DFT results

crystal, space group, system, method, remark, result
AlInO3, R3c, "(11-20) surface, 5.2 Å film", DFT (LDA), doubtful: it includes the strain energy of another functional's geometry, surface energy 1.51 J/m²
InGaS2Te (010), Imm2, t_film = 15.0 Å, DFT-HSE06, -, computed band gap 2.70 eV
Ca4Hf3ZrTe12, P-1, -, DFT-HSE06, -, computed band gap 0.63 eV
osmium dioxide (OsO2), P42/mnm, "Va_{O}×, supercell of 24 atoms", DFT-r2SCAN, -, density of states within about 0.4 eV of the Fermi level 0.571 states/eV per atom
CSi7, R3m, "(11-20) surface, 3.7 Å film", DFT (LDA), doubtful: it includes the strain energy of another functional's geometry, surface energy 0.98 J/m²
W2CSi (11-20), P-6m2, t_film = 5.9 Å, DFT-PBEsol, -, mean distance to the nearest neighbour 2.166 Å; distance between the film's outermost nuclei 4.577 Å; shortest distance between two atoms 1.985 Å
Co2ZrSi2 (100), I4/mmm, t_film = 3.7 Å, revPBE, -, surface energy 2.35 J/m²
TiSSe, P63mc, "nanosheet, 5 monolayers", PBE+D3(BJ), "doubtful: the k-mesh, or the interpolation on it, may be too coarse", density of states within about 0.2 eV of the Fermi level 0.263 states/eV per atom
Ga7As3Sb4, P1, "neutral As-on-Ga antisite (site 1 of 7), 28-atom cell, from the pure elements", PET-MAD-S 1.6+D3(BJ) (machine-learned potential), -, formation energy 1.77 eV
CdHgSe2, P3m1, -, DFT-PBE, -, formation energy -0.41 eV per atom
Ga2AlN3, Imm2, "(010) surface, 14.2 Å film", PET-OMat-S (machine-learned potential), -, surface energy 1.75 J/m²
SrSnP (100), P4/nmm, t_film = 10.8 Å, DFT-PBEsol, -, surface energy 0.74 J/m²